| crystal | symmetry | functional | result |
|---|---|---|---|
| ZrCoGe | P4/nmm | r2SCAN meta-GGA | field gradient Vzz (Zr) -1.89 ×10²¹ V/m²; field gradient's asymmetry (Zr) 0.00; quadrupole coupling size (Zr) 8.03 MHz; highest NQR line (Zr) 2.41 MHz; field gradient Vzz (Co) -2.73 ×10²¹ V/m²; field gradient's asymmetry (Co) 0.00 |
| CsYbCl3 | Pm-3m | r2SCAN+rVV10 | field gradient Vzz (Cs) 0.00 ×10²¹ V/m²; field gradient Vzz (Yb) 0.00 ×10²¹ V/m²; field gradient Vzz (Cl) 3.12 ×10²¹ V/m²; field gradient's asymmetry (Cl) 0.00; quadrupole coupling size (Cl) 6.16 MHz; highest NQR line (Cl) 3.08 MHz |